hydroxylated monoclinic HfO2(-111), with 2.3 terminal OH and 2.3 bridging OH per nm², reaction O-H* + WCl5 → O-WCl4* + HCl (first ligand exchange), 1.31 nm² cell
functional: rev-vdW-DF2//r2SCAN+rVV10
remark: not checked against measurements; other bonds change too
adsorption energy before reaction, E(adsorbed) − E(separated): -2.88 eV

Ge(001)-(2×1) with all other surface sites capped by Cl, reaction SnCl2(g) → SnCl2* (addition to dangling bonds; the Sn atom bridges the two sites) at the two atoms of one dimer (bare Ge and bare Ge), 2.56 nm² cell
functional: r2SCAN+rVV10
remark: not checked against measurements; one of the step's bonds has already formed
adsorption energy before reaction, E(adsorbed) − E(separated): -0.91 eV

Si(100)-2×1 with each dimer capped by one NH2 and one H and all NH2 aligned along one side of the row, etch step (*Si)2(*SiH)Si(NH2) + HBr(g) → (*Si)(*SiH)SiBr(NH2) + *SiH (HBr breaking the Si-Si back bond), 1.18 nm² cell
functional: RPBE//r2SCAN+rVV10
remark: not checked against measurements; a proton is already shared or passed in the adsorbed state
E_ads = E(surface + reactant) − E(surface) − E(reactant): -0.50 eV

α-cristobalite SiO2(101) with 4.9 single silanols per nm², reaction O-AlMeCl* + OH → O-AlCl(OH)* + Me (ligand's substitution by a radical; following O-H* + AlMe2Cl → O-AlMeCl* + CH4; the grafted Al is bonded to one O and one OH of the surface), 1.63 nm² cell
functional: r2SCAN+rVV10
remark: not checked against measurements; the surface has already gained unpaired spins
adsorption energy before reaction, E(adsorbed) − E(separated): -1.61 eV

β-Si3N4(0001) with surface group densities of 6.0 nm⁻² for NH2 and 6.0 nm⁻² for NH, etch step (*N)SiF3 + PF3(g) → *N(PF2) + SiF4(g) (PF3 breaking the last Si-N back bond; once the site has reacted with 2 HF), 1.50 nm² cell
functional: RPBE//r2SCAN+rVV10
remark: not checked against measurements
E_ads = E(surface + reactant) − E(surface) − E(reactant): 0.14 eV
E(separated products) − E(separated reactants): 0.08 eV
reaction energy from separated reactants to separated products at the most favorable site found: -0.20 eV
energy of reaction from infinitely separated reactants to surface-bound products prior to desorption: 0.50 eV

hydroxylated α-Al2O3(0001) (15.3 bridging OH nm⁻²), reaction O-H* + SnCl4 → O-SnCl3* + HCl (first ligand exchange), 1.37 nm² cell
functional: HSE06-D3(BJ)//r2SCAN+rVV10
remark: not checked against measurements
E(pre-reaction complex) − E(surface) − E(gas-phase reactant): -1.50 eV
E(separated products) − E(separated reactants): -0.76 eV
reaction energy from separated reactants to separated products at the most favorable site found: -1.22 eV
net energy change for adsorption plus surface reaction, starting from separated reactants and excluding product desorption: -1.20 eV
gaseous product desorption energy: 0.44 eV

H-covered AlN(000-1) surface, reaction NH2(g) + H* → NH3(g) (abstraction by a radical) at a surface N atom, H on three top atoms in four, 1.00 nm² cell
functional: r2SCAN+rVV10
remark: not checked against measurements
E(pre-reaction complex) − E(surface) − E(gas-phase reactant): -0.57 eV
E(separated products) − E(separated reactants): -0.08 eV
net energy change for adsorption plus surface reaction, starting from separated reactants and excluding product desorption: -0.52 eV
gaseous product desorption energy: 0.44 eV

hydroxyl-terminated β-Ga2O3(010), 5.8 terminal OH and 5.8 bridging OH per nm², reaction O-GaMe2* + OH → O-GaMe(OH)* + Me (ligand's substitution by a radical; following O-H* + GaMe3 → O-GaMe2* + CH4; the grafted Ga is bonded to one O and one OH of the surface), 1.37 nm² cell
functional: RPBE//r2SCAN+rVV10
remark: not checked against measurements; an electron probably moves on adsorption; the surface has already gained unpaired spins
adsorption energy before reaction, E(adsorbed) − E(separated): -1.21 eV

hydroxylated anatase-phase TiO2 (001), terminal OH site density 4.7 per nm², reaction O-H* + ZrCp(NMe2)3 → O-Zr(C5H5)(NMe2)2* + HNMe2 (first ligand exchange), 1.28 nm² cell
functional: rev-vdW-DF2//r2SCAN+rVV10
remark: not checked against measurements; a more strongly bound state lies off this path; an electron probably moves on adsorption; charge probably enters the slab's conduction band, so it's sensitive to the k-mesh and method; the surface has already gained unpaired spins
adsorption energy before reaction, E(adsorbed) − E(separated): -0.58 eV